Simulation summary

crystal & symmetry & system & theory & remark & γ$_{surf}$ [J m-2] & lab value \\
\hline
VAlC$_2$(10$\bar{1}$0) surface & P6$_3$mc & 8.6-Å-thick slab & PET-OMat-S (machine-learned potential) & - & 1.66 & - \\
Bi2O3 & R-3c & (0001) surface, 6.9 Å film & r2SCAN & doubtful: it includes the strain energy of another functional's geometry & 0.44 & - \\
NbTiO$_4$(010) surface & Cmmm & 6.7-Å-thick slab & PBEsol & doubtful: it includes the strain energy of another functional's geometry & 0.72 & - \\
rutile IrO$_2$(100) surface & - & 6.8-Å-thick slab & SevenNet-0 (machine-learned potential) & - & 1.12 & - \\
BiY$_2$O$_2$(101) surface & I4/mmm & 11.1-Å-thick slab & MACE-MPA-0 (machine-learned potential) & - & 0.66 & - \\
TiZrC$_2$(010) surface & Pmmn & 9.6-Å-thick slab & PET-OMAD-S (machine-learned potential) & - & 2.90 & - \\
PdNiGeSi & Pmn21 & (100) surface, 5.2 Å film & LDA & doubtful: it includes the strain energy of another functional's geometry & 1.77 & - \\
AuPt(10$\bar{1}$0) surface & R$\bar{3}$m & 5.7-Å-thick slab & PET-MAD-S 1.6 (machine-learned potential) & - & 1.43 & - \\
TiVCN(11$\bar{2}$0) surface & R3m & 7.3-Å-thick slab & vdW-DF2 & doubtful: it includes the strain energy of another functional's geometry & 2.48 & - \\
Al$_2$Ga$_2$InSb$_5$(11$\bar{2}$0) surface & R3m & 4.5-Å-thick slab & r2SCAN & doubtful: it includes the strain energy of another functional's geometry & 0.45 & - \\
Ca$_2$Cl$_3$Br(11$\bar{2}$0) surface & P$\bar{6}$m2 & 9.4-Å-thick slab & PBE+D3(BJ) & doubtful: it includes the strain energy of another functional's geometry & 0.20 & - \\
BiAu$_2$In(11$\bar{2}$0) surface & P$\bar{6}$m2 & 8.8-Å-thick slab & r2SCAN & doubtful: it includes the strain energy of another functional's geometry & 0.62 & - \\
TaNbN2 & P-6m2 & (11-20) surface, 8.9 Å film & PBE & - & 2.46 & - \\
wolframite-type TaScO$_4$(001) surface & P2/c & 10.3-Å-thick slab & PBE & - & 1.25 & - \\
Si4C & I-4m2 & (100) surface, 3.5 Å film & PET-OMat-S (machine-learned potential) & - & 0.95 & - \\
orthorhombic Cu$_2$GeSe$_3$(010) surface & Imm2 & 17.8-Å-thick slab & PET-MAD-S 1.6 (machine-learned potential) & - & 0.31 & - \\
AlAg(11$\bar{2}$0) surface & P$\bar{6}$m2 & 8.9-Å-thick slab & PBE & - & 0.87 & - \\
VCoNiSi3 & R3m & (11-20) surface, 7.6 Å film & MACE-MPA-0 (machine-learned potential) & - & 1.69 & - \\
α-MgH$_2$(001) surface & P4$_2$/mnm & 12.0-Å-thick slab & PET-MAD-S 1.6 (machine-learned potential) & - & 0.81 & - \\
Ti$_2$CN(110) surface & P4/mmm & 10.7-Å-thick slab & MACE-MPA-0 (machine-learned potential) & - & 1.95 & - \\
hexagonal close-packed Pd(10$\bar{1}$0) surface & - & 4.8-Å-thick slab & revPBE & - & 1.12 & Pd (fcc, Fm-3m): mean surface energy 2.1 J/m² \\
(110)-oriented tetragonal lithium cobalt dioxide surface & P4/mmm & 8.3 Å film & SevenNet-0 (machine-learned potential) & - & 0.28 & - \\
tetragonal rutile SnO$_2$(100) surface & - & 9.5-Å-thick slab & PBEsol & - & 1.29 & - \\
tetragonal Ag1 Cu2 Ti1 W1 (110) surface & I4mm & film thickness 5.7 Å & PBEsol & - & 2.17 & - \\
AuIn2 & Fm-3m & (111) surface, 7.7 Å film & PBE & - & 0.48 & - \\
beta-MoSi$_2$(0001) surface & P6$_2$22 & 4.4-Å-thick slab & PBE & - & 2.04 & - \\
Ta$_2$O$_5$(010) surface & Cmmm & 6.5-Å-thick slab & MACE-MPA-0 (machine-learned potential) & - & 0.70 & - \\
GaInN$_2$(11$\bar{2}$0) surface & P3m1 & 8.3-Å-thick slab & PBEsol & doubtful: it includes the strain energy of another functional's geometry & 1.41 & - \\
CSi$_3$(11$\bar{2}$0) surface & R3m & 6.6-Å-thick slab & PBEsol & - & 1.13 & - \\
lautite (CuAsS) & Pnma & (100) surface, 11.3 Å film & r2SCAN+SOC & doubtful: it includes the strain energy of another functional's geometry & 0.46 & - \\
GaInNAs(11$\bar{2}$0) surface & P3m1 & 7.4-Å-thick slab & LDA & doubtful: it includes the strain energy of another functional's geometry & 0.18 & - \\
NiCoTiSi$_6$(100) surface & I4mm & 5.5-Å-thick slab & PET-OMat-S (machine-learned potential) & - & 1.42 & - \\